{"compound": "a Si dangling bond (backed by two Si and one Ge) near the interface of HfO2/SiO2 on Si0.5Ge0.5(001) strained to Si", "system": "0.6 Å into the Si0.5Ge0.5 from interface 4, the lower (001) face of Si0.5Ge0.5 against SiO2, total charge 0, reaction: Si• + H2 → Si-H + H", "method": "RPBE", "remark": "one path at one site in one model; the released atom ends up bonded, not free; the products have a lower arrangement; the same calculation in HSE06 missed its lab check", "energy of the final state relative to the neutral dangling bond alone and H2 in the gas [eV]": 0.80}